Calculated properties

C4H8AgNO3S2 (space group P21/c, no. 14) / r²SCAN+rVV10 / ratio of bulk modulus to shear modulus: 2.86 / longitudinal sound velocity: 3.10 km/s / shear wave velocity: 1.51 km/s / average sound velocity: 1.70 km/s / Debye temperature: 229 K / minimum phonon thermal conductivity: 0.70 W/(m K)
ordered Hf0.25Zr0.75Ru (space group R-3m, no. 166) / r2SCAN (remark: metallic, and in good metals electrons carry most of the heat) / ratio of bulk modulus to shear modulus: 2.10 / longitudinal sound velocity: 5.57 km/s / shear wave velocity: 3.01 km/s / average sound velocity: 3.36 km/s / Debye temperature: 387 K / minimum phonon thermal conductivity: 0.97 W/(m K)